Calculated properties

With r2SCAN, we obtain for Pd5PtAl6 [Immm] a K_0 of 176 GPa. With r2SCAN+rVV10, we obtain for ZrP2O6F2 [P-3m1, #164] a K_0 of 38 GPa.